| formula | space group | case | method | remark | result |
|---|---|---|---|---|---|
| zincite (zinc oxide) | - | substitutional P impurity at the Zn site, q = +3, n_def = 1 × 10²⁰ cm⁻³, no scattering by free carriers | PBEsol (partly with r²SCAN force constants) + T-matrix and Boltzmann transport | the same calculation in r2SCAN missed its lab check on dopants that give free carriers; the defect's scattering is probably a little low | mean phonon-defect scattering rate at 1.5 THz (force-constant perturbation only) 10 ns⁻¹; mean phonon-defect scattering rate at 2 THz (force-constant perturbation only) 160 ns⁻¹; mean phonon-defect scattering rate at 3 THz (force-constant perturbation only) 130 ns⁻¹; mean phonon-defect scattering rate at 4 THz (force-constant perturbation only) 120 ns⁻¹ |
| 4H-silicon carbide | - | Mo interstitial, polytype 4H, charge state 0, defect conc. 1E20/cm³ | HSE06 (partly with r²SCAN force constants) + T-matrix and Boltzmann transport | the same calculation in r2SCAN missed its lab check; from a small supercell, whose images affect the defect strongly | mean phonon-defect scattering rate at 2 THz (force-constant perturbation only) 0.16 ns⁻¹; mean phonon-defect scattering rate at 3 THz (force-constant perturbation only) 0.86 ns⁻¹; mean phonon-defect scattering rate at 4 THz (force-constant perturbation only) 3.0 ns⁻¹; mean phonon-defect scattering rate at 6 THz (force-constant perturbation only) 29 ns⁻¹; mean phonon-defect scattering rate at 8 THz (force-constant perturbation only) 150 ns⁻¹; mean phonon-defect scattering rate at 12 THz (force-constant perturbation only) 190 ns⁻¹ |
| diamond cubic Si | Fd-3m | interstitial Na, charge +1, no free-carrier scattering, 1e20 defects/cm³ | r²SCAN + T-matrix and Boltzmann transport | this method missed its lab check on dopants that give free carriers | mean phonon-defect scattering rate at 1 THz (force-constant perturbation only) 0.019 ns⁻¹; mean phonon-defect scattering rate at 1.5 THz (force-constant perturbation only) 0.10 ns⁻¹; mean phonon-defect scattering rate at 2 THz (force-constant perturbation only) 0.36 ns⁻¹; mean phonon-defect scattering rate at 3 THz (force-constant perturbation only) 3.1 ns⁻¹; mean phonon-defect scattering rate at 4 THz (force-constant perturbation only) 38 ns⁻¹; mean phonon-defect scattering rate at 6 THz (force-constant perturbation only) 120 ns⁻¹ |
| monoclinic gallium oxide | - | substitutional Zn impurity at the Ga site, Ga tetrahedral site, q = -1, defect density 1e20 cm⁻³, without phonon–carrier scattering | HSE06 (partly with r²SCAN force constants) + T-matrix and Boltzmann transport | the same calculation in r2SCAN missed its lab check on dopants that give free carriers; the defect's scattering is probably a little low; the longest shear waves are probably too slow | mean phonon-defect scattering rate at 1 THz (force-constant perturbation only) 0.086 ns⁻¹ |
| C | Fd-3m | Mo on C's site, charge -1, 1 unpaired electron, no free-carrier scattering, 1e20 defects/cm³ | HSE06 (partly with r²SCAN force constants) + T-matrix and Boltzmann transport | the same calculation in r2SCAN missed its lab check on dopants that give free carriers; leaves out scattering by the defect's spin or reorientation; rough, as its electronic state depends on the k-points; the force constants are rough | mean phonon-defect scattering rate at 4 THz (force-constant perturbation only) 0.65 ns⁻¹; mean phonon-defect scattering rate at 6 THz (force-constant perturbation only) 3.6 ns⁻¹; mean phonon-defect scattering rate at 8 THz (force-constant perturbation only) 14 ns⁻¹; mean phonon-defect scattering rate at 12 THz (force-constant perturbation only) 310 ns⁻¹; mean phonon-defect scattering rate at 16 THz (force-constant perturbation only) 190 ns⁻¹; mean phonon-defect scattering rate at 24 THz (force-constant perturbation only) 120 ns⁻¹ |
| ZnInGaO4 (indium gallium zinc oxide) | R3m | substitutional Y impurity at the Zn site, ordered approximant, net defect charge +1 e, 1×10²⁶ defects/m³, e-ph scattering omitted | PBEsol (partly with r²SCAN force constants) + T-matrix and Boltzmann transport | the same calculation in r2SCAN missed its lab check on dopants that give free carriers; the defect's scattering is probably a little low; the real, disordered material conducts heat much less well | mean phonon-defect scattering rate at 0.5 THz (force-constant perturbation only) 0.037 ns⁻¹; mean phonon-defect scattering rate at 1 THz (force-constant perturbation only) 0.51 ns⁻¹; mean phonon-defect scattering rate at 1.5 THz (force-constant perturbation only) 4.1 ns⁻¹; mean phonon-defect scattering rate at 2 THz (force-constant perturbation only) 10 ns⁻¹; mean phonon-defect scattering rate at 3 THz (force-constant perturbation only) 51 ns⁻¹; mean phonon-defect scattering rate at 4 THz (force-constant perturbation only) 18 ns⁻¹ |
| α-germanium | - | substitutional Pb impurity, N_defect = 1E+20 cm-3, zero defect charge | r²SCAN + T-matrix and Boltzmann transport | this method missed its lab check | mean phonon-defect scattering rate at 0.5 THz (force-constant perturbation only) 0.0050 ns⁻¹; mean phonon-defect scattering rate at 1 THz (force-constant perturbation only) 0.090 ns⁻¹; mean phonon-defect scattering rate at 1.5 THz (force-constant perturbation only) 0.96 ns⁻¹; mean phonon-defect scattering rate at 2 THz (force-constant perturbation only) 35 ns⁻¹; mean phonon-defect scattering rate at 3 THz (force-constant perturbation only) 24 ns⁻¹; mean phonon-defect scattering rate at 4 THz (force-constant perturbation only) 4.0 ns⁻¹ |
| zinc-blende Ge0.5Si0.5 | - | substitutional Zr impurity at the Si site, ordered structure, neutral charge state, off-center Zr, defect concentration 1×10²⁰ cm⁻³ | PBEsol (partly with r²SCAN force constants) + T-matrix and Boltzmann transport | the same calculation in r2SCAN missed its lab check; from a small supercell, whose images affect the defect strongly; the real, disordered material conducts heat much less well | mean phonon-defect scattering rate at 0.5 THz (force-constant perturbation only) 0.068 ns⁻¹; mean phonon-defect scattering rate at 1 THz (force-constant perturbation only) 1.3 ns⁻¹; mean phonon-defect scattering rate at 1.5 THz (force-constant perturbation only) 9.9 ns⁻¹; mean phonon-defect scattering rate at 2 THz (force-constant perturbation only) 100 ns⁻¹; mean phonon-defect scattering rate at 3 THz (force-constant perturbation only) 100 ns⁻¹; mean phonon-defect scattering rate at 4 THz (force-constant perturbation only) 94 ns⁻¹ |
| α-alumina | - | substitutional Br impurity at the O site, q = +1, n_def = 1 × 10²⁰ cm⁻³, no scattering by free carriers | HSE06 (partly with r²SCAN force constants) + T-matrix and Boltzmann transport | the same calculation in r2SCAN missed its lab check on dopants that give free carriers; the defect's scattering is probably a little low | mean phonon-defect scattering rate at 2 THz (force-constant perturbation only) 0.58 ns⁻¹; mean phonon-defect scattering rate at 3 THz (force-constant perturbation only) 3.4 ns⁻¹; mean phonon-defect scattering rate at 4 THz (force-constant perturbation only) 13 ns⁻¹; mean phonon-defect scattering rate at 6 THz (force-constant perturbation only) 180 ns⁻¹; mean phonon-defect scattering rate at 8 THz (force-constant perturbation only) 170 ns⁻¹; mean phonon-defect scattering rate at 12 THz (force-constant perturbation only) 180 ns⁻¹ |
| w-aluminum nitride | - | substitutional Pb impurity at the Al site, q = +1, n_def = 1 × 10²⁰ cm⁻³, no scattering by free carriers | HSE06 (partly with r²SCAN force constants) + T-matrix and Boltzmann transport | the same calculation in r2SCAN missed its lab check on dopants that give free carriers; the defect's scattering is probably a little low; from a small supercell, whose images affect the defect strongly | mean phonon-defect scattering rate at 2 THz (force-constant perturbation only) 0.12 ns⁻¹; mean phonon-defect scattering rate at 3 THz (force-constant perturbation only) 0.78 ns⁻¹; mean phonon-defect scattering rate at 4 THz (force-constant perturbation only) 3.1 ns⁻¹; mean phonon-defect scattering rate at 6 THz (force-constant perturbation only) 47 ns⁻¹; mean phonon-defect scattering rate at 8 THz (force-constant perturbation only) 73 ns⁻¹; mean phonon-defect scattering rate at 12 THz (force-constant perturbation only) 27 ns⁻¹ |
| zinc-blende GaAs | F-43m | Ge on As's site, charge -1, no free-carrier scattering, 1e20 defects/cm³ | r²SCAN + T-matrix and Boltzmann transport | this method missed its lab check on dopants that give free carriers; the defect's scattering is probably a little low; the change in the bonds probably reaches beyond the atoms calculated | mean phonon-defect scattering rate at 0.5 THz (force-constant perturbation only) 0.0014 ns⁻¹; mean phonon-defect scattering rate at 1 THz (force-constant perturbation only) 0.029 ns⁻¹; mean phonon-defect scattering rate at 1.5 THz (force-constant perturbation only) 0.33 ns⁻¹; mean phonon-defect scattering rate at 2 THz (force-constant perturbation only) 5.4 ns⁻¹; mean phonon-defect scattering rate at 3 THz (force-constant perturbation only) 6.5 ns⁻¹; mean phonon-defect scattering rate at 4 THz (force-constant perturbation only) 0.27 ns⁻¹ |